{"formula": "SbAsO3", "sg": "P213, no. 198", "xc": "DFT (PBE)", "magnetization M [μB/atom]": 0.00}
{"formula": "Sn2TaO2F5", "sg": "P-1, no. 2", "xc": "r2SCAN+rVV10", "D_calc [g/cc]": 5.88, "energy above the convex hull of competing phases [meV atom⁻¹]": 24, "atomization energy per atom [eV per atom]": 5.29}